Calculated properties

BaGaF (Cmcm, No. 63)
functional: DFT (r2SCAN)
net spin moment: 0.00 μB per atom

PbPtO3 (R-3, No. 148)
functional: DFT (r2SCAN)
net spin moment: 0.00 μB per atom

ZrNb2MoN4 (P-6m2, No. 187)
functional: DFT (LDA)
net spin moment: 0.00 μB per atom

CaYCdIn (F-43m, No. 216)
functional: DFT (r2SCAN)
ρ(300 K): 20.2 micro-ohm cm

matlockite (lead chlorofluoride) (P4/nmm, No. 129)
functional: an optimally tuned hybrid (PBE-based, with a spin-orbit correction)
calculated direct–fundamental bandgap difference (optimally tuned hybrid functional): 0.09 eV

YSc3B2 (P6/mmm, No. 191)
functional: DFT-PBEsol
mass density: 3.70 g/cm3
DOS at the Fermi level: 0.77 per eV per atom

RuIr3B (P3m1)
functional: DFT (r2SCAN)
mean atomic volume: 12.6 Å^3/atom

BiCuO2 (P21/m, No. 11)
functional: DFT-PBEsol
mass density: 7.97 g/cm3

Cu3VTe3Se (R3m, No. 160)
functional: hybrid DFT (HSE06)
calculated energy gap: 1.10 eV

NaPdH2 (P4/mmm, No. 123)
functional: DFT (r2SCAN)
ρ(300 K): 3.8 micro-ohm cm

Sc2B (R-3m)
functional: DFT (r2SCAN)
hyperbolic bandwidth: 0.00 eV
C* (CIE L*C*h): 4
lightness in CIE L*a*b* colour space: 72
a*: 4
CIE b*: 0.00
minimum plasma energy over polarizations: 2.47 eV

MgAl2S4 (magnesium thioaluminate) (I-4, No. 82)
functional: r2SCAN+rVV10
E_f: -1.39 eV per atom